| crystal | symmetry | case | method | remark | result |
|---|---|---|---|---|---|
| ScInS2 | - | (11-20) film, about 7 Å thick (on the ordered crystal's own axes) | HSE | - | calculated smallest direct gap 1.681 eV |
| W2Ir3Co3 | P-6m2 | neutral W vacancy (site 1 of 2), 24-atom cell | BEEF-vdW | - | near-Fermi-level density of states (DOS, window half-width ≈ 0.4 eV) 0.972 states/eV per atom; spin polarisation near the Fermi level -4.55 %; total spin magnetic moment of the cell 3.713 Bohr magnetons; maximum atom-resolved spin moment 0.492 Bohr magnetons |
| monoclinic SrMnF₅ | C2/c | Br_F defect (site 1 of 3), site fraction 1/20 | GGA-PBEsol | not the ground state | calculated largest energy gap near the Fermi level 0.469 eV; calculated HOMO-LUMO energy gap ΔEHL 0.198 eV |
| TiTaMo2 | P4/mmm | Hf substituting for Ta, 1 in 8 | r2SCAN+SOC | - | ΔE_sub 0.6 eV |